Formula  Case  Functional  Remark  Result
tetragonal (P42/nmc) Hf0.5Zr0.5O2 with Se on 3.12% of the anion sites  cell and ions relaxed to zero stress, single Hf16Zr16O62Se2 SQS cell  hybrid DFT (HSE06)  the same calculation in r2SCAN+rVV10 missed its lab check; the tetragonal cell is distorted, and is tetragonal only on average; functionals disagree widely  mean static dielectric constant at fixed strain 29.2; minimum principal value of the static relative permittivity tensor at fixed strain 19.7; intermediate principal static κ at fixed strain 32.4; largest principal static relative permittivity ε^S 35.6
gaseous CHFBrI⁻  doublet, in loosely held pieces, anion of: bromofluoroiodomethane  ωB97X-D3(BJ)  -  Hirshfeld Nα − Nβ for the H atom 0.04; Hirshfeld Nα − Nβ for the F atom 0.12; Hirshfeld Nα − Nβ for the Br atom 0.14; Hirshfeld Nα − Nβ for the I atom 0.01